DFT results

Au-Ag-Bi compound Au4Ag3Bi [Pmma, orthorhombic], neutral Au_Ag defect (site 3 of 3), 32 atoms/cell by r²SCAN+SOC (remark: doubtful) -> density of states within about 0.4 eV of the Fermi level 0.273 states/eV per atom
MnGe [P6/mmm] by PBEsol -> volume 14.5 Å³/atom